Simulation summary

Formula & Symmetry & Case & Method & Result \\
\hline
HfZrTaSe6 & P3m1 & - & LDA & density of states within about 0.2 eV of the Fermi level 0.335 states/eV per atom \\
HfWN & P4/nmm & - & BEEF-vdW & density of states within about 0.2 eV of the Fermi level 0.443 states/eV per atom; shear modulus (Hill average) 148.9 GPa; Young's modulus (Hill average) 377.1 GPa; elastic constant C11 471.8 GPa; elastic constant C12 162.6 GPa; elastic constant C13 171.3 GPa \\
Ge3S5Te & P3m1 & on the lattice of Hf3S5Te & HSE06 & density of states within about 0.2 eV of the Fermi level 0.164 states/eV per atom \\
Al3AgNi2 & P3m1 & - & WC & density of states within about 0.2 eV of the Fermi level 0.437 states/eV per atom \\